* α-cristobalite SiO2(101) with 4.9 Q³ silanols per nm², ordered monolayer of the aminosilane C15H36N2Si (O-H* + R-SiMe2(NMe2) → O-SiMe2R* + HNMe2, R = 11-aminoundecyl), coverage 2.45 molecules nm⁻², 2 per surface cell: rev-vdW-DF2 (remark: this kind of calculation missed its lab check) monolayer thickness d between the uppermost atoms of the uncoated substrate and of the molecules, neglecting H 9.0 angstrom